Simulation summary

## glassy InGaZnO4, Ga atom (bonded to 4 O; 3.85 Å from the defect) at an O vacancy (charge 0; the missing O was bonded to 3 In and 1 Zn; nearest metals In at 1.5 Å, In at 2.0 Å, In at 2.4 Å, Zn at 2.5 Å and Zn at 3.1 Å)
r²SCAN results
remark: not checked against measurements; a learned potential made the glass; with the core hole its sign may differ
initial-state Ga 1s binding-energy shift (relative to its element's mean in the defect-free film): 0.18 eV
initial-state Ga 1s binding-energy shift (relative to the same atom without the defect): 0.10 eV

## pre-reaction complex for the gas-phase abstraction reaction Al(CH3)3 + CH3 → Al(CH2)(CH3)2 + CH4, spin-1/2 state
ωB97X-D3(BJ) results
entropy at 298 K and 1 bar relative to the separated reactants: -124.6 J/(mol K)
Al-C distance (additional bond between the two reactants): 2.50 Å
Al-C Mayer bond order (additional bond between the two reactants): 0.35
total Hirshfeld charge on the first reactant's atoms: -0.17 e
net spin population on the first reactant's atoms: 0.17

## amorphous multicomponent oxide with In, Ga and Zn cations in a mole ratio of 2:1:1, Ga atom (neighbours O at 1.82, 1.88, 1.90 and 1.94 Å; nearest metal Zn at 3.00 Å), quenched structure 2, no defects
r2SCAN ΔSCF results
remark: not checked against measurements; a learned potential made the glass
core-level Ga 2p binding-energy shift (relative to its element's mean in the defect-free film): -0.34 eV

## pair of neutral Na and Ga atoms in vacuum, lowest-energy state found, with respect to the isolated atoms
scalar-relativistic MP2 results
remark: not checked against measurements
interaction energy (1 Å apart): 54.84 eV
interaction energy (1.1 Å apart): 34.97 eV
interaction energy (1.2 Å apart): 23.13 eV
interaction energy (1.3 Å apart): 15.83 eV
interaction energy (1.4 Å apart): 11.13 eV
interaction energy (1.5 Å apart): 7.977 eV